Calculated properties

r2SCAN meta-GGA predicts that cubic Laves phase Pd2Ca has a plasma frequency of 3.73 eV, a rms Fermi velocity of 4.12 ×10⁵ m/s and a resistivity times mean free path of 16.2 ×10⁻¹⁶ Ω m².
r2SCAN meta-GGA predicts that InZn3Ni4 [R-3m] has a plasma frequency of 5.93 eV, a rms Fermi velocity of 5.43 ×10⁵ m/s, a resistivity times mean free path of 8.09 ×10⁻¹⁶ Ω m², a lowest plasma frequency of 5.89 eV, a highest plasma frequency of 5.95 eV and a resistivity times mean free path along best axis of 8.01 ×10⁻¹⁶ Ω m².
r2SCAN meta-GGA predicts that Nb3Sb2S6 [P6_3/mcm] has a plasma frequency of 2.45 eV, a rms Fermi velocity of 3.71 ×10⁵ m/s, a resistivity times mean free path of 32.3 ×10⁻¹⁶ Ω m², a lowest plasma frequency of 2.17 eV, a highest plasma frequency of 2.57 eV and a resistivity times mean free path along best axis of 26.4 ×10⁻¹⁶ Ω m².
r2SCAN+rVV10 gives CoEr6Te2 [Amm2] a plasma frequency of 1.58 eV, a rms Fermi velocity of 1.71 ×10⁵ m/s, a resistivity times mean free path of 36.8 ×10⁻¹⁶ Ω m², a lowest plasma frequency of 1.18 eV, a highest plasma frequency of 2.12 eV and a resistivity times mean free path along best axis of 21.3 ×10⁻¹⁶ Ω m².
r2SCAN meta-GGA predicts that Sn3In3La2 [Pmmm] has a plasma frequency of 5.79 eV, a rms Fermi velocity of 8.59 ×10⁵ m/s, a resistivity times mean free path of 13.4 ×10⁻¹⁶ Ω m², a lowest plasma frequency of 5.70 eV, a highest plasma frequency of 5.91 eV and a resistivity times mean free path along best axis of 12.9 ×10⁻¹⁶ Ω m².
r2SCAN meta-GGA gives In2Rh2Mg [P4/mbm] a plasma frequency of 4.67 eV, a rms Fermi velocity of 6.65 ×10⁵ m/s, a resistivity times mean free path of 15.6 ×10⁻¹⁶ Ω m², a lowest plasma frequency of 4.36 eV, a highest plasma frequency of 4.82 eV and a resistivity times mean free path along best axis of 15.2 ×10⁻¹⁶ Ω m².
r2SCAN meta-GGA gives Sn6AuPd3 [R-3m] a plasma frequency of 5.76 eV, a rms Fermi velocity of 9.39 ×10⁵ m/s, a resistivity times mean free path of 14.4 ×10⁻¹⁶ Ω m², a lowest plasma frequency of 4.47 eV, a highest plasma frequency of 6.30 eV and a resistivity times mean free path along best axis of 12.1 ×10⁻¹⁶ Ω m².
r2SCAN meta-GGA gives magnesium silicide (Mg2Si) [P4/nmm] a plasma frequency of 3.86 eV, a rms Fermi velocity of 6.33 ×10⁵ m/s, a resistivity times mean free path of 22.7 ×10⁻¹⁶ Ω m², a lowest plasma frequency of 2.88 eV, a highest plasma frequency of 4.26 eV and a resistivity times mean free path along best axis of 19.1 ×10⁻¹⁶ Ω m².
r2SCAN meta-GGA predicts that SnIn2Mg [P4/mmm] has a plasma frequency of 8.92 eV, a rms Fermi velocity of 13.2 ×10⁵ m/s, a resistivity times mean free path of 8.61 ×10⁻¹⁶ Ω m², a lowest plasma frequency of 8.72 eV, a highest plasma frequency of 9.31 eV and a resistivity times mean free path along best axis of 8.12 ×10⁻¹⁶ Ω m².
r2SCAN meta-GGA gives Zn2CuSr [R-3m] a plasma frequency of 5.90 eV, a rms Fermi velocity of 7.62 ×10⁵ m/s, a resistivity times mean free path of 12.1 ×10⁻¹⁶ Ω m², a lowest plasma frequency of 3.12 eV, a highest plasma frequency of 6.88 eV and a resistivity times mean free path along best axis of 9.22 ×10⁻¹⁶ Ω m².
r2SCAN meta-GGA gives Sc4InSnC2 [P-6m2] a plasma frequency of 4.36 eV, a rms Fermi velocity of 8.63 ×10⁵ m/s, a resistivity times mean free path of 23.6 ×10⁻¹⁶ Ω m², a lowest plasma frequency of 0.30 eV, a highest plasma frequency of 5.33 eV and a resistivity times mean free path along best axis of 15.7 ×10⁻¹⁶ Ω m².
r2SCAN meta-GGA predicts that FeSrGe [P4/nmm] has a plasma frequency of 0.51 eV, a rms Fermi velocity of 2.28 ×10⁵ m/s, a resistivity times mean free path of 503 ×10⁻¹⁶ Ω m², a lowest plasma frequency of 0.23 eV, a highest plasma frequency of 0.60 eV and a resistivity times mean free path along best axis of 375 ×10⁻¹⁶ Ω m².
r2SCAN meta-GGA predicts that Ba5RhAg2 [C2/c] has a plasma frequency of 1.45 eV, a rms Fermi velocity of 2.10 ×10⁵ m/s, a resistivity times mean free path of 52.7 ×10⁻¹⁶ Ω m², a lowest plasma frequency of 1.26 eV, a highest plasma frequency of 1.64 eV and a resistivity times mean free path along best axis of 44.0 ×10⁻¹⁶ Ω m².
r2SCAN meta-GGA predicts that Ag2Pd4Ba3 [C2/m] has a plasma frequency of 3.46 eV, a rms Fermi velocity of 5.74 ×10⁵ m/s, a resistivity times mean free path of 24.6 ×10⁻¹⁶ Ω m², a lowest plasma frequency of 2.42 eV, a highest plasma frequency of 4.20 eV and a resistivity times mean free path along best axis of 17.3 ×10⁻¹⁶ Ω m².
r2SCAN meta-GGA gives ZrTi2Ni3PdAs4 [Pm] a plasma frequency of 0.86 eV, a rms Fermi velocity of 1.85 ×10⁵ m/s, a resistivity times mean free path of 134 ×10⁻¹⁶ Ω m², a lowest plasma frequency of 0.63 eV, a highest plasma frequency of 1.10 eV and a resistivity times mean free path along best axis of 87.4 ×10⁻¹⁶ Ω m².
r2SCAN meta-GGA gives Al2CuTi3C [Fd-3m] a plasma frequency of 1.37 eV, a rms Fermi velocity of 1.55 ×10⁵ m/s and a resistivity times mean free path of 43.5 ×10⁻¹⁶ Ω m².
r2SCAN+rVV10 predicts that Y4BCl5 [C2/m] has a plasma frequency of 2.34 eV, a rms Fermi velocity of 3.81 ×10⁵ m/s, a resistivity times mean free path of 36.6 ×10⁻¹⁶ Ω m², a lowest plasma frequency of 0.97 eV, a highest plasma frequency of 3.70 eV and a resistivity times mean free path along best axis of 15.1 ×10⁻¹⁶ Ω m².
r2SCAN meta-GGA gives ZrTaNb [Imma] a plasma frequency of 3.86 eV, a rms Fermi velocity of 2.54 ×10⁵ m/s, a resistivity times mean free path of 9.07 ×10⁻¹⁶ Ω m², a lowest plasma frequency of 3.37 eV, a highest plasma frequency of 4.24 eV and a resistivity times mean free path along best axis of 7.52 ×10⁻¹⁶ Ω m².
r2SCAN meta-GGA gives VNb4Ge3 [I4/mcm] a plasma frequency of 2.25 eV, a rms Fermi velocity of 3.28 ×10⁵ m/s, a resistivity times mean free path of 35.1 ×10⁻¹⁶ Ω m², a lowest plasma frequency of 2.19 eV, a highest plasma frequency of 2.35 eV and a resistivity times mean free path along best axis of 33.1 ×10⁻¹⁶ Ω m².
r2SCAN meta-GGA predicts that PdNiScSi3 [I4/mmm] has a plasma frequency of 3.42 eV, a rms Fermi velocity of 3.92 ×10⁵ m/s, a resistivity times mean free path of 19.4 ×10⁻¹⁶ Ω m², a lowest plasma frequency of 1.79 eV, a highest plasma frequency of 3.99 eV and a resistivity times mean free path along best axis of 14.1 ×10⁻¹⁶ Ω m².
r2SCAN meta-GGA gives Sn3CuSr [I4mm] a plasma frequency of 5.08 eV, a rms Fermi velocity of 10.1 ×10⁵ m/s, a resistivity times mean free path of 21.1 ×10⁻¹⁶ Ω m², a lowest plasma frequency of 2.22 eV, a highest plasma frequency of 6.02 eV and a resistivity times mean free path along best axis of 15.6 ×10⁻¹⁶ Ω m².
r2SCAN meta-GGA gives In12YLa3 [P4/mmm] a plasma frequency of 5.34 eV, a rms Fermi velocity of 7.38 ×10⁵ m/s, a resistivity times mean free path of 13.9 ×10⁻¹⁶ Ω m², a lowest plasma frequency of 5.34 eV, a highest plasma frequency of 5.36 eV and a resistivity times mean free path along best axis of 13.9 ×10⁻¹⁶ Ω m².
r2SCAN meta-GGA predicts that Ta2Nb2Mn [I4/mmm] has a plasma frequency of 6.28 eV, a rms Fermi velocity of 5.71 ×10⁵ m/s, a resistivity times mean free path of 7.46 ×10⁻¹⁶ Ω m², a lowest plasma frequency of 4.77 eV, a highest plasma frequency of 6.91 eV and a resistivity times mean free path along best axis of 6.16 ×10⁻¹⁶ Ω m².
r2SCAN meta-GGA gives Zn3Nb4Sc2C3 [C2/c] a plasma frequency of 2.29 eV, a rms Fermi velocity of 2.52 ×10⁵ m/s, a resistivity times mean free path of 25.5 ×10⁻¹⁶ Ω m², a lowest plasma frequency of 1.93 eV, a highest plasma frequency of 2.58 eV and a resistivity times mean free path along best axis of 20.6 ×10⁻¹⁶ Ω m².